First-principles data

HSE06 on r2SCAN geometries predicts that an O atom (bonded to 3 In and 1 Zn at 2.05 to 2.42 Å) in amorphous In-Zn oxide (In:Zn = 1:1) (defect-free, quenched sample 3) (remark: such values missed their lab check; a learned potential made the glass) has a ¹⁷O quadrupolar coupling constant C_Q of 4.18 MHz.